clean Ru(0001), reaction Ru(EtCp)2 → C14H17Ru* + H* (by C-H scission; Ru(EtCp)2 = bis(ethylcyclopentadienyl)ruthenium) at a full inhibitor layer of butanethiol (bound by BuSH → C4H9S* + ½ H2; 5.7 per nm²), less one molecule per cell,, 1.57 nm² cell by r2SCAN+rVV10 (remark: not checked against measurements; an unconfirmed saddle) -> energy of the transition state with respect to the separated reactants 0.34 eV, energy barrier with respect to the adsorbed state 1.02 eV, TS energy on the inhibited surface relative to that on the uninhibited surface, each at its best site 2.64 eV